{"compound": "KGeH3", "space_group": "P21/m", "method": "HSE", "calculated largest energy gap near the Fermi level [eV]": 3.183, "calculated occupied-unoccupied gap [eV]": 3.183}
{"compound": "ordered In0.25Ga0.75S", "space_group": "R3m, #160", "system": "neutral sulfur vacancy defect (site 2 of 4), 32-atom host supercell", "method": "HISS", "calculated largest energy gap near the Fermi level [eV]": 1.481, "calculated occupied-unoccupied gap [eV]": 1.481}
{"compound": "lithium gallium manganese oxide (LiGaMn2O6)", "space_group": "R3, #146", "system": "nitrogen-for-oxygen substitution (site 1 of 2), 16.7% N doping", "method": "N12", "calculated largest energy gap near the Fermi level [eV]": 0.648, "calculated occupied-unoccupied gap [eV]": 0.648}
{"compound": "PbSnSSe", "space_group": "P2_1/m, #11", "system": "neutral interstitial lead, 32-atom host supercell", "method": "HSE", "calculated largest energy gap near the Fermi level [eV]": 0.351, "calculated occupied-unoccupied gap [eV]": 0.351}
{"compound": "germanium disulfide", "space_group": "P4_2/nmc, #137", "system": "tantalum-for-germanium substitution, substitution level 1/8", "lab value": "undoped GeS2 (phase not stated): band gap = 3.4 eV", "method": "HSE06+D3(BJ)", "remark": "doubtful", "calculated largest energy gap near the Fermi level [eV]": 0.628, "total magnetization of the cell [Bohr magnetons]": 0.500, "largest atomic spin magnetic moment [Bohr magnetons]": 0.260}
{"compound": "K2Mn3S4", "space_group": "P2/c", "method": "HSE", "remark": "not the ground state", "calculated largest energy gap near the Fermi level [eV]": 2.410, "calculated occupied-unoccupied gap [eV]": 2.410, "largest atomic spin magnetic moment [Bohr magnetons]": 4.468}
{"compound": "ZrSn4S2Se8", "space_group": "P3m1, #156", "method": "optB86b-vdW", "calculated largest energy gap near the Fermi level [eV]": 0.546, "calculated occupied-unoccupied gap [eV]": 0.546}
{"compound": "indium gallium antimonide (In4Ga3Sb7)", "space_group": "R3, #146", "method": "HISS", "calculated largest energy gap near the Fermi level [eV]": 0.783, "calculated occupied-unoccupied gap [eV]": 0.783}